DFT results

crystal, symmetry, functional, remark, result
rhombohedral cesium germanium trichloride, #160, r2SCAN+rVV10, -, hydrostatic piezoelectric charge coefficient 26.6 pC/N; minimum principal piezoelectric strain coefficient for a field along the polar axis 6.6 pC/N; highest piezoelectric charge constant in shear 15.3 pC/N; max. thickness-shear k² 3.7 %
Ca4Ga3Al3O12Te, P-43n, r2SCAN, -, hydrostatic piezoelectric charge coefficient 0.0 pC/N; highest piezoelectric charge constant in shear 14.6 pC/N; max. thickness-shear k² 8.4 %
BeInO4P, #33, r2SCAN+rVV10, -, hydrostatic piezoelectric charge coefficient 5.7 pC/N; highest piezoelectric charge constant in shear 8.6 pC/N; max. thickness-shear k² 1.9 %
BS3Tb, #33, r2SCAN, -, hydrostatic piezoelectric charge coefficient 2.7 pC/N; minimum principal piezoelectric strain coefficient for a field along the polar axis -0.3 pC/N; highest piezoelectric charge constant in shear 7.4 pC/N; max. thickness-shear k² 2.0 %
K2BaBr4, I-42d, r2SCAN+rVV10, -, hydrostatic piezoelectric charge coefficient 0.0 pC/N; highest piezoelectric charge constant in shear 8.3 pC/N; max. thickness-shear k² 0.9 %
potassium borohydride, #216, r2SCAN, -, hydrostatic piezoelectric charge coefficient 0.0 pC/N; highest piezoelectric charge constant in shear 25.5 pC/N; max. thickness-shear k² 10.9 %
CaLaNSe, R3m, r2SCAN, -, hydrostatic piezoelectric charge coefficient 4.8 pC/N; minimum principal piezoelectric strain coefficient for a field along the polar axis -0.2 pC/N; highest piezoelectric charge constant in shear 52.6 pC/N; max. thickness-shear k² 15.4 %
ClLi3Mo3Na4O12, #218, r2SCAN, -, hydrostatic piezoelectric charge coefficient 0.0 pC/N; highest piezoelectric charge constant in shear 2.5 pC/N; max. thickness-shear k² 0.2 %
HgRb6Se4, #186, r2SCAN+rVV10, -, hydrostatic piezoelectric charge coefficient 12.6 pC/N; minimum principal piezoelectric strain coefficient for a field along the polar axis -14.9 pC/N; highest piezoelectric charge constant in shear 44.8 pC/N; max. thickness-shear k² 13.5 %
sodium tetrachloroberyllate, #31, r2SCAN, relaxed again to an a axis 11% shorter than its try's, hydrostatic piezoelectric charge coefficient 3.1 pC/N; minimum principal piezoelectric strain coefficient for a field along the polar axis -7.5 pC/N; highest piezoelectric charge constant in shear 14.5 pC/N; max. thickness-shear k² 3.6 %
epsilon-vanadyl phosphate, #9, r2SCAN, -, hydrostatic piezoelectric charge coefficient 15.3 pC/N; highest piezoelectric charge constant in shear 17.8 pC/N; max. thickness-shear k² 13.7 %
Ag2IF·H2O, P21, r2SCAN+rVV10, -, hydrostatic piezoelectric charge coefficient 2.8 pC/N; minimum principal piezoelectric strain coefficient for a field along the polar axis -1.1 pC/N; highest piezoelectric charge constant in shear 8.4 pC/N; max. thickness-shear k² 0.7 %
KGeIO6, P312, r2SCAN, -, hydrostatic piezoelectric charge coefficient 0.0 pC/N; highest piezoelectric charge constant in shear 1.8 pC/N; max. thickness-shear k² 0.0 %
wurtzite zinc selenide, -, r2SCAN, -, hydrostatic piezoelectric charge coefficient 0.6 pC/N; minimum principal piezoelectric strain coefficient for a field along the polar axis -0.4 pC/N; highest piezoelectric charge constant in shear 1.6 pC/N; max. thickness-shear k² 0.1 %
strontium zinc oxysulfide, #186, r2SCAN, -, hydrostatic piezoelectric charge coefficient 1.1 pC/N; minimum principal piezoelectric strain coefficient for a field along the polar axis -4.7 pC/N; highest piezoelectric charge constant in shear 12.7 pC/N; max. thickness-shear k² 5.6 %
water, #36, r2SCAN, -, hydrostatic piezoelectric charge coefficient 15.2 pC/N; highest piezoelectric charge constant in shear 12.8 pC/N; max. thickness-shear k² 2.6 %